Calculated properties

Zn$_{6}$P$_{3}$IBr$_{2}$ [P31m, #157]
functional: r2SCAN
heat of formation: -0.50 eV/atom

Bi2Sb2SeTe5 [Pm], sheet, 1 layer
functional: LDA
remark: doubtful: it includes the strain energy of another functional's geometry
heat of formation: -0.11 eV/atom

Sb$_{2}$S$_{3}$ [C2/m, #12]
functional: PET-OMat-S+D3(BJ) (machine-learned potential)
heat of formation: -0.34 eV/atom
experimental value: Sb2S3 (amorphous, orange): formation enthalpy = -36 kcal/mol (298 K)

CdMgCa$_{3}$O$_{5}$ [Imm2, #44]
functional: PBE
remark: doubtful: it includes the strain energy of another functional's geometry
heat of formation: -2.46 eV/atom